DFT results

SrRhGe2 (Cmcm, No. 63)
functional: r²SCAN
rigidity modulus: 30.2 GPa
Young's modulus (Y): 81.1 GPa
Poisson ratio: 0.34
density: 6.60 g/cm³
modulus of hydrostatic compression: 83.9 GPa
elastic anisotropy (universal index): 0.50

Cs2ThMo3O12 (Pnnm, No. 58)
functional: r²SCAN
ΔE_hull: 0.0 meV atom⁻¹
E_coh per atom: 5.81 eV/atom
density: 4.65 g/cm³
heat of formation with spin-orbit effects included: -2.569 eV/atom
lab value: density 4.727 g/cm³ (single crystal, X-ray density, X-ray structure determination)

RbBeRhSe3 (Cmcm)
functional: HSE06
theoretical band gap: 1.0 eV

Sr2MgCu3Sb4 (P-4m2)
functional: r²SCAN
average imaginary part of the interband relative permittivity (800–2500 nm): 4.0